Simulation summary

formula & space group & system & method & result \\
\hline
Mo6V & No. 166 & - & vdW-DF-cx & volume 15.0 Å³/atom \\
PtZr2Ti & No. 40 & - & HISS & density of states within about 0.2 eV of the Fermi level 0.722 states/eV per atom \\
GaRhCo5Mo & No. 47 & - & LDA & density of states within about 0.4 eV of the Fermi level 1.344 states/eV per atom; largest spin moment on one atom 0.002 μB \\
ordered Sr0.75Ba0.25S & No. 221 & - & HSE06+BSE & refractive index at 589 nm with excitons 2.380 \\
Sc4InAl & P-6m2 & +1.5% shear strain between [0001] and [1-100] & BEEF-vdW & density of states within about 0.2 eV of the Fermi level 1.392 states/eV per atom; energy relative to the unstrained cell 0.693 meV/atom; shear stress 0.663 GPa \\
ordered Ba2SiSe1.5S2.5 & No. 1 & - & rev-vdW-DF2 & calculated band gap 2.55 eV \\
WPt5 & P-62m & at 4.5 GPa & r²SCAN & change in volume -1.468 % \\
CdBa2TeO6 & No. 148 & under biaxial strain of +1.2% in the (0001) plane & r2SCAN+D3(BJ)-ATM & volume 14.8 Å³/atom \\